Simulation summary

r²SCAN+rVV10 run on Ag2HgSe4Si (I-42m, #121), (0 0 1) surface, terminated by half a layer of Ag, with 2 Se beneath, from the bulk band edges finished: ionization energy = 5.08 eV
HSE06 hybrid DFT run on antiperovskite ClNa3O, (1 0 0) surface, Na2O-terminated, with NaCl beneath, from the bulk band edges finished: ionization energy = 5.05 eV
r²SCAN+rVV10 run on Se2TeZn3 (Cc, #9), (1 0 1) surface, Zn-terminated, with ZnTeSe2 beneath, from the bulk band edges finished: ionization energy = 5.65 eV
r2SCAN meta-GGA run on Cu2S4SnZn (Pmn21, #31), (0 1 0) surface, terminated by 2 S, with 2 Cu beneath, from the bulk band edges finished: ionization energy = 5.08 eV; vs lab value: Cu2S4SnZn (I-4): ionisation energy = 5.28 eV (single crystal, XPS)